{"formula": "Zn2SiAs3", "sg": "Imm2", "xc": "r2SCAN meta-GGA", "plasma frequency [eV]": 3.35, "rms Fermi velocity [×10⁵ m/s]": 7.01, "resistivity times mean free path [×10⁻¹⁶ Ω m²]": 32.1, "lowest plasma frequency [eV]": 0.91, "highest plasma frequency [eV]": 5.59, "resistivity times mean free path along best axis [×10⁻¹⁶ Ω m²]": 11.9}
{"formula": "AgIn2Ga", "sg": "Amm2", "xc": "r2SCAN meta-GGA", "plasma frequency [eV]": 8.09, "rms Fermi velocity [×10⁵ m/s]": 12.1, "resistivity times mean free path [×10⁻¹⁶ Ω m²]": 9.59, "lowest plasma frequency [eV]": 7.44, "highest plasma frequency [eV]": 8.49, "resistivity times mean free path along best axis [×10⁻¹⁶ Ω m²]": 8.81}
{"formula": "Ba-Mg-Ag compound Ba3MgAg3", "sg": "C2/m", "xc": "r2SCAN meta-GGA", "plasma frequency [eV]": 2.40, "rms Fermi velocity [×10⁵ m/s]": 3.42, "resistivity times mean free path [×10⁻¹⁶ Ω m²]": 31.5, "lowest plasma frequency [eV]": 2.13, "highest plasma frequency [eV]": 2.65, "resistivity times mean free path along best axis [×10⁻¹⁶ Ω m²]": 27.0}
{"formula": "holmium telluride Ho2Te5", "sg": "Cmcm", "xc": "r2SCAN+rVV10", "plasma frequency [eV]": 5.66, "rms Fermi velocity [×10⁵ m/s]": 14.9, "resistivity times mean free path [×10⁻¹⁶ Ω m²]": 23.2, "lowest plasma frequency [eV]": 0.17, "highest plasma frequency [eV]": 6.96, "resistivity times mean free path along best axis [×10⁻¹⁶ Ω m²]": 15.4}
{"formula": "lanthanum platinum germanide La5Pt2Ge5", "sg": "C2/m", "xc": "r2SCAN meta-GGA", "plasma frequency [eV]": 1.91, "rms Fermi velocity [×10⁵ m/s]": 2.92, "resistivity times mean free path [×10⁻¹⁶ Ω m²]": 42.1, "lowest plasma frequency [eV]": 1.53, "highest plasma frequency [eV]": 2.16, "resistivity times mean free path along best axis [×10⁻¹⁶ Ω m²]": 35.9}
{"formula": "Mo-Cr compound Mo4Cr", "sg": "I4/m", "xc": "r2SCAN meta-GGA", "plasma frequency [eV]": 4.76, "rms Fermi velocity [×10⁵ m/s]": 5.81, "resistivity times mean free path [×10⁻¹⁶ Ω m²]": 13.7, "lowest plasma frequency [eV]": 4.52, "highest plasma frequency [eV]": 5.19, "resistivity times mean free path along best axis [×10⁻¹⁶ Ω m²]": 11.9}
{"formula": "Sc-Cu compound Sc3Cu", "sg": "Immm", "xc": "r2SCAN meta-GGA", "plasma frequency [eV]": 3.27, "rms Fermi velocity [×10⁵ m/s]": 3.13, "resistivity times mean free path [×10⁻¹⁶ Ω m²]": 15.3, "lowest plasma frequency [eV]": 2.91, "highest plasma frequency [eV]": 3.80, "resistivity times mean free path along best axis [×10⁻¹⁶ Ω m²]": 12.5}
{"formula": "Ti4MnRh5", "sg": "P4/mmm", "xc": "r2SCAN meta-GGA", "plasma frequency [eV]": 4.26, "rms Fermi velocity [×10⁵ m/s]": 3.48, "resistivity times mean free path [×10⁻¹⁶ Ω m²]": 9.83, "lowest plasma frequency [eV]": 2.17, "highest plasma frequency [eV]": 4.98, "resistivity times mean free path along best axis [×10⁻¹⁶ Ω m²]": 7.19}
{"formula": "Na4LiCe3O8", "sg": "R-3m", "xc": "r2SCAN+U", "plasma frequency [eV]": 0.30, "rms Fermi velocity [×10⁵ m/s]": 0.34, "resistivity times mean free path [×10⁻¹⁶ Ω m²]": 189, "lowest plasma frequency [eV]": 0.05, "highest plasma frequency [eV]": 0.37, "resistivity times mean free path along best axis [×10⁻¹⁶ Ω m²]": 127}
{"formula": "lanthanum vanadium silicide LaVSi", "sg": "P4/nmm", "xc": "r2SCAN meta-GGA", "plasma frequency [eV]": 2.35, "rms Fermi velocity [×10⁵ m/s]": 2.70, "resistivity times mean free path [×10⁻¹⁶ Ω m²]": 26.7, "lowest plasma frequency [eV]": 1.65, "highest plasma frequency [eV]": 2.63, "resistivity times mean free path along best axis [×10⁻¹⁶ Ω m²]": 21.5}
{"formula": "Ca-Pd-Ga compound Ca2PdGa3", "sg": "P63/mmc", "xc": "r2SCAN meta-GGA", "plasma frequency [eV]": 4.09, "rms Fermi velocity [×10⁵ m/s]": 5.69, "resistivity times mean free path [×10⁻¹⁶ Ω m²]": 18.1, "lowest plasma frequency [eV]": 3.71, "highest plasma frequency [eV]": 4.26, "resistivity times mean free path along best axis [×10⁻¹⁶ Ω m²]": 17.8}
{"formula": "barium cobalt germanide BaCoGe", "sg": "Cmme", "xc": "r2SCAN+rVV10", "plasma frequency [eV]": 2.20, "rms Fermi velocity [×10⁵ m/s]": 3.25, "resistivity times mean free path [×10⁻¹⁶ Ω m²]": 35.2, "lowest plasma frequency [eV]": 1.21, "highest plasma frequency [eV]": 2.99, "resistivity times mean free path along best axis [×10⁻¹⁶ Ω m²]": 20.7}
{"formula": "Sr2CoGaN", "sg": "P4/mmm", "xc": "r2SCAN meta-GGA", "plasma frequency [eV]": 2.73, "rms Fermi velocity [×10⁵ m/s]": 4.00, "resistivity times mean free path [×10⁻¹⁶ Ω m²]": 28.7, "lowest plasma frequency [eV]": 2.36, "highest plasma frequency [eV]": 3.35, "resistivity times mean free path along best axis [×10⁻¹⁶ Ω m²]": 20.8}
{"formula": "La-Au-Ga compound La2AuGa12", "sg": "P4/nbm", "xc": "r2SCAN meta-GGA", "plasma frequency [eV]": 3.64, "rms Fermi velocity [×10⁵ m/s]": 6.28, "resistivity times mean free path [×10⁻¹⁶ Ω m²]": 25.9, "lowest plasma frequency [eV]": 2.58, "highest plasma frequency [eV]": 4.07, "resistivity times mean free path along best axis [×10⁻¹⁶ Ω m²]": 21.3}
{"formula": "Mn-Pt-Zn compound MnPtZn4", "sg": "P21/m", "xc": "r2SCAN meta-GGA", "plasma frequency [eV]": 3.80, "rms Fermi velocity [×10⁵ m/s]": 5.28, "resistivity times mean free path [×10⁻¹⁶ Ω m²]": 19.9, "lowest plasma frequency [eV]": 2.50, "highest plasma frequency [eV]": 4.84, "resistivity times mean free path along best axis [×10⁻¹⁶ Ω m²]": 13.3}
{"formula": "Sr3OsO6", "sg": "P-1", "xc": "r2SCAN meta-GGA", "plasma frequency [eV]": 0.52, "rms Fermi velocity [×10⁵ m/s]": 0.90, "resistivity times mean free path [×10⁻¹⁶ Ω m²]": 200, "lowest plasma frequency [eV]": 0.30, "highest plasma frequency [eV]": 0.62, "resistivity times mean free path along best axis [×10⁻¹⁶ Ω m²]": 151}